Computed values

Crystal	Space group	Functional	Remark	DOS near EF (about ±0.2 eV) [states/eV per atom]
D022 VAl3	I4/mmm	GGA-PBEsol	doubtful	0.205